Computed values

CaN6 [P21/m] was studied in DFT (r2SCAN) (remark: doubtful: the cell is unstable against strain in DFT), where its K0 equals 40 GPa. Experimentally, CaN6 (Fddd) has a bulk modulus of 31 GPa. cubic Ba2SrScO6 [Fm-3m] was studied in DFT-PBEsol, where its average volume per atom equals 16.5 Å3/atom.